DFT results

According to r²SCAN-D4//ωB97X-D3(BJ), dissociative electron attachment to gas-phase SnFI2 yielding F⁻ and SnI2 (remark: not checked against measurements) has a minimum energy thermochemically required for the reaction at 0 K of 0.04 eV.

According to B2GP-PLYP-D3(BJ)//ωB97X-D3(BJ), the gas-phase dissociative ionization e⁻ + ZnMe2(NCMe) → ZnMe2 + MeCN⁺ + 2 e⁻ (NCMe: acetonitrile) (remark: not checked against measurements) has a minimum energy thermochemically required for the reaction at 0 K of 12.23 eV.